{"formula": "monoclinic HfO2", "sg": "P21/c", "case": "interstitial Mo, net spin 1 μB at charge +1 and 0 μB at charge 0", "xc": "DD-r2SCAN", "remark": "the spin is unsure; the host also self-traps holes; such values missed their lab check", "vertical emission energy if radiative (hole capture at charge 0) [eV]": 4.14, "vertical photoionization energy (hole release from charge +1) [eV]": 5.82}